DFT results

PBE+D3(BJ) gives BiSb3SeTe5 in Cm a lattice constant a of 19.95 Å, a lattice constant b of 4.256 Å, a lattice constant c of 7.388 Å, a density of 6.887 g/cm³, a mean distance to the nearest neighbour of 2.975 Å and a β of the conventional cell of 97.04 °. r²SCAN predicts that a B_Si center (site 2 of 2) in SnSi2N4 in P2_1/m, no. 11 (1 out of 8) has a lattice constant a of 7.897 Å, a lattice constant b of 3.030 Å, a lattice constant c of 8.044 Å, a mean distance from the doped site to its 4 nearest neighbours of 1.629 Å and a change in volume per atom of -2.143 %. PET-OMat-S (machine-learned potential) predicts that a two-dimensional (2D) nanosheet of ordered W0.5Mo0.5S2 in Pm, no. 6 (1 layer thick) (remark: doubtful: it includes the strain energy of another functional's geometry) has an energy of formation of -0.86 eV per atom. PBE predicts that the (100) surface of Mn2GaSi in Pmn2_1, no. 31 (thickness t = 7.7 Å) has a largest spin moment on one atom of 2.836 μB. PW91 predicts that the (110) surface of Ga2Cu in Fm-3m, no. 225 (thickness t = 10.2 Å) has a density of states within about 0.2 eV of the Fermi level of 0.343 states/eV per atom. PBEsol predicts that the (10-10) surface of Li5Bi in R32 (6.1 Å film) (remark: doubtful: it includes the strain energy of another functional's geometry) has a surface energy of 0.49 J/m². WC gives the (001) surface of B20 manganese monosilicide (thickness t = 8.9 Å) a density of states within about 0.2 eV of the Fermi level of 0.540 states/eV per atom, a spin polarisation near the Fermi level of -38.53 % and a largest spin moment on one atom of 2.934 μB. PBE predicts that a neutral Ge_Si center in ordered Ge0.75Si0.25 in R-3m, no. 166 (+1% equibiaxial strain in (0001) ∥ cubic {111}, supercell size: 32 atoms, μ at the Ge-rich limit) has a defect formation energy of 0.05 eV.